[r2SCAN meta-GGA] U3Rh3Ga8 (space group Imm2, no. 44): calculated density = 10.44 g/cc, formation energy ΔE_cp relative to the most competing phases = 48 meV/atom, cohesion energy = 4.51 eV/atom, total density of states (TDOS) at E_F = 0.64 per eV per atom